DFT results

AgHgIS (010) surface (P212121), film thickness 3.8 Å / hybrid DFT (HSE06) / mean nearest-neighbor separation: 2.485 Å / film thickness (nucleus to nucleus): 2.027 Å / closest atom–atom distance: 2.354 Å
GePtSc (001) surface (Pnma), film thickness 7.4 Å / WC / density of states within about 0.2 eV of the Fermi energy: 0.544 states/eV per atom